NbSn (Cmcm) / r2SCAN / mean interband ε2 from 800 to 2500 nm 33
Ti5Mn4Al (P4/mmm) / r2SCAN / mean interband ε2 from 800 to 2500 nm 32
V3WCr (C2/m) / r2SCAN / mean interband ε2 from 800 to 2500 nm 32
IrAgB (Fdd2) / r2SCAN / mean interband ε2 from 800 to 2500 nm 24
Pd6Al (R-3m) / r2SCAN / mean interband ε2 from 800 to 2500 nm 44
Sr2AuZn4Si3 (P-4m2) / r2SCAN / mean interband ε2 from 800 to 2500 nm 17
La3Pt8Sn (R3m) / r2SCAN / mean interband ε2 from 800 to 2500 nm 36
LaNiGa (P21/c) / r2SCAN / mean interband ε2 from 800 to 2500 nm 34
BaCuZnSn2 (I-4m2) / r2SCAN / mean interband ε2 from 800 to 2500 nm 16
AcRh2Sn (R-3m) / r2SCAN / mean interband ε2 from 800 to 2500 nm 31
SrCo2P4 (I4/mmm) / r2SCAN / mean interband ε2 from 800 to 2500 nm 14
LiPtF6 (R-3) / r2SCAN / mean interband ε2 from 800 to 2500 nm 0.26
LaRuBN (P4/nmm) / r2SCAN / mean interband ε2 from 800 to 2500 nm 20
Ti2AuGa2 (P4/mbm) / r2SCAN / mean interband ε2 from 800 to 2500 nm 31
Sc2Zn15Al2 (R-3m) / r2SCAN / mean interband ε2 from 800 to 2500 nm 44
Sc3HfIr2 (Pmc21) / r2SCAN / mean interband ε2 from 800 to 2500 nm 33
B2 NdTl / r2SCAN / mean interband ε2 from 800 to 2500 nm 40
AuGe2S2 (C2/m) / r²SCAN+rVV10 / mean interband ε2 from 800 to 2500 nm 8.2
Sc3Ni2Al7 (R-3m) / r2SCAN / mean interband ε2 from 800 to 2500 nm 25
Ba3Sr2Al5Sn (P-6m2) / r2SCAN / mean interband ε2 from 800 to 2500 nm 21
Mg3Pt4Al (P4/mmm) / r2SCAN / mean interband ε2 from 800 to 2500 nm 37
BaAg2GeAs (I4mm) / r2SCAN / mean interband ε2 from 800 to 2500 nm 9.4
Sc4Ru2CuAl (R-3m) / r2SCAN / mean interband ε2 from 800 to 2500 nm 30
Au3Al2 (Pnma) / r2SCAN / mean interband ε2 from 800 to 2500 nm 50